r²SCAN+rVV10 predicts that the reaction Si-CH3 + H2S → Si-SH + CH4 of one molecule with one Si-CH3 bond in organosilicate glass (SiCOH) with CH3/Si = 1 (Si₂₂C₂₂O₃₃H₆₆ model) (precursor complex at one representative site, r(Si–C) = 1.85 Å, first shell of attacked Si: 3 O + 1 C, of leaving C: 3 H + 1 Si, at 110°, 111° and 112° from the C–Si bond) (remark: the glass is a bond-switching model) has a d(Si–C) between the attacked and leaving atoms of 1.84 Å, a distance of the molecule's sulfur atom from the attacked silicon atom of 4.88 Å, a S–H distance (S from the molecule, H the transferred atom) of 1.35 Å and an internuclear distance r from the migrating H to the leaving-group C of 3.44 Å.